crystal & space group & case & method & result \\
\hline
ordered WS$_{1.5}$Se$_{0.5}$ & No. 164 & P$\bar{3}$m1 atomic arrangement with 5% mixed pairs & GFN1-xTB (tight binding) & total energy with respect to the P3m1-ordered phase 4.252 meV atom⁻¹ \\
MoSeS & No. 164 & under biaxial strain of +3.6% in the (0001) plane & PET-MAD-S 1.6+D3(BJ) (machine-learned potential) & V/N 20.5 A^3/atom \\